TiRuAl2 (F-43m) was studied in GW (G0W0@HSE06), where its calculated minimum direct energy gap equals 0.663 eV.
Within SevenNet-l3i5 (machine-learned potential), Ti5Fe (C2/m) is found to have a compression modulus of 118 GPa.
Within AK13, ScHTeSe (Cmc21) is found to have a calculated bandgap of 0.92 eV.
Lu4Co2NiZn (R-3m) was studied in DFT (PBEsol), where its minimum optical phonon frequency ω_min at the Γ point (imaginary modes negative) equals 75.96 1/cm.